Simulation summary

Al1 N1, nearest-neighbor v(Al)–Y(Al) pair, charge -1, spin 1, about Cs symmetry, nucleus: Al with 4 N at 1.78 to 1.92 Å, 3.14 Å from the atom with the most spin, mean of 2 alike; DD-PBE0 on HSE06 geometries; quadrupole coupling eQVzz/h of ²⁷Al -6.80 MHz; net spin on the atom (in its Voronoi cell) 0.000 electrons
corundum (Al2O3), Mo(Al), charge 0, spin 3/2, about C3 symmetry, nucleus: Al with 6 O at 1.85 to 2.00 Å, 3.53 Å from the atom with the most spin, mean of 3 alike; DD-PBE0 on HSE06 geometries; quadrupole coupling eQVzz/h of ²⁷Al -4.30 MHz; net spin on the atom (in its Voronoi cell) 0.004 electrons